{"compound": "In-Ga-Zn oxide (amorphous, 3:1:1 metal atomic ratio)", "system": "Ga atom (with a share of the trapped electrons; neighbours O at 1.86, 1.90 and 1.92 Å; nearest metal In at 2.66 Å; 1.82 Å from the defect) at an O vacancy (charge 0; the missing O was bonded to 2 In and 1 Ga; nearest metals In at 1.4 Å, Ga at 1.8 Å, In at 2.9 Å, In at 3.3 Å and Zn at 3.5 Å)", "method": "LAK on r2SCAN geometries", "remark": "such values missed their lab check; a learned potential made the glass; includes a lasting rearrangement of the glass; the sign means little, as η is near 1", "quadrupole interaction constant C_Q of the ⁷¹Ga nucleus [MHz]": -9.3, "quadrupole asymmetry parameter η": 0.97}
{"compound": "In-Ga-Zn oxide (amorphous, 1:3:6 metal atomic ratio)", "system": "Zn atom (bonded to 4 O; 3.64 Å from the defect) at an O vacancy (charge +2; the missing O was bonded to 1 Ga and 3 Zn; nearest metals Zn at 1.7 Å, Ga at 2.3 Å, Ga at 2.6 Å, Zn at 2.8 Å and Zn at 2.8 Å)", "method": "HSE06 on r2SCAN geometries", "remark": "such values missed their lab check; a learned potential made the glass; includes a lasting rearrangement of the glass; the sign means little, as η is near 1", "⁶⁷Zn quadrupolar coupling constant C_Q [MHz]": 30.8}